Computed values

| compound | symmetry | measured | functional | result |
|---|---|---|---|---|
| α-Al₂O₃ | R3̄c, No. 167 | a = 4.758, c = 12.991 Å (sapphire, 298 K), density 3986 kg/m³ (sapphire, single crystal) | PBE | length of lattice vector a 4.809 angstrom; cell parameter along the c axis 13.12 angstrom; theoretical density 3.865 g cm⁻³; average nearest-neighbor distance 1.874 angstrom; shortest interatomic distance 1.874 angstrom |
| Hg₄RbAs₃ | P4/mmm, No. 123 | - | PBE | length of lattice vector a 5.255 angstrom; cell parameter along the c axis 8.019 angstrom |